First-principles data

At the PBEsol level, a P-on-Se substitution (next to 3 Cd and 1 Zn) in ordered Cd0.4Hg0.2Zn0.4Se (R3m) (1 in 20) (remark: doubtful: the moment doesn't fit the electron count, so bands are partly filled on this k-mesh) shows a net spin moment of the cell of 0.521 μB and a largest spin moment on one atom of 0.096 μB.